DFT results

[SevenNet-0+D3(BJ) (machine-learned potential)] rhombohedral HfY4Si3O14 [R-3m]: lowest zone-center optical phonon frequency (negative if imaginary) = -46.64 cm-1
[HSE] cubic gold antimonide (Au3Sb) [Pm-3m]: atomic volume = 19.4 Å³ per atom
[HSE] orthorhombic Li2SiSe3 [Cmc21]: threshold energy for strong absorption (10 per micrometer) = 3.987 eV, reflectivity at 589 nm = 15.17 %, real refractive index (589 nm) = 2.276, optical constant k at λ = 589 nm = 0.000, real refractive index (193 nm) = 2.725, optical constant k at λ = 193 nm = 1.128
[DFT-LDA] monoclinic Ir2PtCuCo2Si6 [Pm]: calculated band gap = 0.00 eV